Compound  Symmetry  System  Theory  Remark  Result
CoPt8  No. 139  (001) plane strained biaxially by +0.75%  r2SCAN+rVV10  -  volume 14.8 A^3/atom
MAX-phase niobium gallium carbide  -  -  vdW-DF2  without LO-TO splitting  highest optical phonon frequency at Γ 571 cm-1
Al2PAs  No. 160  -  GFN1-xTB (tight binding)  -  isotropic shear modulus μ (Hill approximation) 33.58 GPa; Young's modulus (Voigt–Reuss–Hill average) 86.63 GPa; elastic stiffness c11 122.0 GPa; elastic stiffness c12 47.34 GPa; elastic stiffness c13 38.04 GPa; elastic stiffness c33 127.5 GPa
Mo3Mn3Ir3Si2Ge  No. 44  -  r²SCAN  doubtful  volume 13.6 A^3/atom
HgGa4As4Se  R3m  -  GGA-PBEsol  -  elastic stiffness c44 30.50 GPa; Poisson's ratio (Hill) 0.271; longitudinal sound velocity vl (polycrystalline) 4.305 km s⁻¹; polycrystalline transverse sound velocity 2.413 km s⁻¹; Debye characteristic temperature from elastic data 278.4 K
LaY2Cd  No. 25  in the LaY2In lattice  HISS+SOC  -  theoretical E_gap 0.00 eV
Zr2PdAl3  R-3m  -1.5% uniaxial strain along [1-100]  r²SCAN  -  lattice constant a 5.289 angstrom; c-axis length 12.66 angstrom; crystallographic density Dx 5.953 g/cc; mean nearest-neighbor separation 2.752 angstrom; smallest first-neighbour distance of aluminum 2.601 angstrom; maximum first-shell Al–neighbour separation r_max 2.680 angstrom
Na2Cu2SSe  No. 38  -  HSE  -  theoretical E_gap 1.83 eV